{"formula": "gaseous Ir(PMe3)", "case": "name: (trimethylphosphine)iridium", "xc": "ωB97M-V//ωB97X-D3(BJ)", "change in the cation's energy on relaxing from the neutral's geometry [eV]": -0.18}
{"formula": "Ir(111) (clean surface)", "case": "F atom (bonded to Ir of the surface; one of 3 alike) of reacted SF6 (split into F3S (on Ir) and 3 × F (on Ir)), at a coverage of 0.98/nm²", "xc": "RPBE ΔSCF on r2SCAN+rVV10 geometries", "remark": "not checked against measurements; other products may be lower", "core-level F 1s binding-energy shift (relative to F bonded to S in gaseous SF6, after adding the adsorbate-free surface's work function) [eV]": -7.20}
{"formula": "amorphous In-Ga-Zn oxide (In:Ga:Zn = 1:3:2)", "case": "O atom (bonded to 1 In, 1 Ga and 2 Zn; to 2 Ga and 1 Zn without the defect; 3.49 Å from the defect) at an O vacancy holding one H (charge -1; as H on metal; the missing O was bonded to 1 In, 1 Ga and 1 Zn; nearest metals Zn at 1.8 Å, In at 2.3 Å, Ga at 2.8 Å, Zn at 3.2 Å and Ga at 3.5 Å)", "xc": "HSE06 on r2SCAN geometries", "remark": "such values missed their lab check; a learned potential made the glass; metals trap two of the electrons, and in HSE06 such forms are almost never as stable as charge +1; includes a lasting rearrangement of the glass; the sign means little, as η is near 1", "quadrupole coupling C_Q of ¹⁷O [MHz]": 3.32}
{"formula": "gas-phase dissociation InH2(OSiMe3)⁺ → InH2 + OSiMe3⁺ (rearranged)", "xc": "ωB97M-V//ωB97X-D3(BJ)", "remark": "not checked against measurements", "dissociation energy at 0 K [eV]": 1.43}
{"formula": "HCl adsorbed on the clean TiN(100) surface", "case": "coverage 0.86 per nm², reacted: split into Cl (on Ti) and H (on Ti), 1 Cl-H bond opened", "xc": "rev-vdW-DF2", "shortest bond from adsorbate Cl to surface Ti [Å]": 2.33}
{"formula": "gaseous SnMe3(SMe)⁻", "case": "doublet, anion of: (methanethiolato)trimethyltin", "xc": "ωB97X-D3(BJ)", "remark": "the ion is at best metastable", "shortest Sn-C distance (center to ligand) [Å]": 2.179, "longest Sn-C distance (center to ligand) [Å]": 2.258, "Sn-S distance [Å]": 2.678, "smallest C-Sn-C angle [degrees]": 96, "largest C-Sn-C angle [degrees]": 102, "smallest C-Sn-S angle [degrees]": 91}
{"formula": "single Ni atom on suspended graphene with a one-ring pore (six C atoms removed) and N substituted at its 6 rim sites", "xc": "rev-vdW-DF2 on r2SCAN+rVV10 geometries", "remark": "the same calculation in r2SCAN+rVV10 missed its lab check", "binding energy (at its deepest site, against the free atom, positive if bound) [eV]": 4.44, "energy relative to an adatom on the pristine sheet (at its deepest site) [eV]": -2.93}
{"formula": "gas-phase dissociative ionization e⁻ + CuCp(CNMe) → Cu(CNMe)⁺ + Cp + 2 e⁻", "case": "CNMe: methyl isocyanide", "xc": "r2SCAN-D4//ωB97X-D3(BJ)", "remark": "not checked against measurements", "thermochemical threshold energy at 0 K [eV]": 9.61}